tetragonal rutile SnO2, Re on Sn's site, in its lowest form at each charge
functional: HSE06 hybrid DFT
remark: the supercell may bias an open shell's anisotropy; not checked against measurements
lowest eigenvalue of the elastic dipole tensor in charge state 0 (positive for lattice expansion): -2.7 eV
middle principal value of the elastic dipole tensor P_ij at q = 0 (positive = expands the crystal): -2.7 eV
largest principal value of the elastic dipole tensor in charge state 0 (positive for lattice expansion): -1.9 eV

low quartz (SiO2), magnesium–sulfur defect pair (Mg_Si–S_O), most stable geometry for each charge state
functional: DD-r2SCAN
remark: not checked against measurements
minimum eigenvalue of the elastic dipole tensor P(q = -2), electron chemical potential at the VBM (positive for a defect that expands the host): 3.4 eV
middle of the three eigenvalues of the elastic dipole P, charge state q = -2, Fermi level pinned at the VBM, P > 0 for expansion: 6.0 eV
highest principal component of the elastic dipole tensor, P_max (charge state -2, Fermi level at the valence band maximum, positive for expansion of the host): 15.6 eV

4H-SiC, magnesium–oxygen defect pair (Mg_Si–O_C), most stable geometry for each charge state
functional: r2SCAN meta-GGA
remark: not checked against measurements
minimum eigenvalue of the elastic dipole tensor P(q = +1), electron chemical potential at the VBM (positive for a defect that expands the host): 2.9 eV
middle of the three eigenvalues of the elastic dipole P, charge state q = +1, Fermi level pinned at the VBM, P > 0 for expansion: 3.4 eV
highest principal component of the elastic dipole tensor, P_max (charge state +1, Fermi level at the valence band maximum, positive for expansion of the host): 11.8 eV

monoclinic HfO2 (P21/c), Si on Hf's site next to Sn on Hf's site, in its lowest form at each charge
functional: DD-r2SCAN
remark: the supercell may bias an open shell's anisotropy; not checked against measurements
minimum eigenvalue of the elastic dipole tensor P(q = +1), electron chemical potential at the VBM (positive for a defect that expands the host): -8.9 eV
middle of the three eigenvalues of the elastic dipole P, charge state q = +1, Fermi level pinned at the VBM, P > 0 for expansion: 4.5 eV
highest principal component of the elastic dipole tensor, P_max (charge state +1, Fermi level at the valence band maximum, positive for expansion of the host): 12.5 eV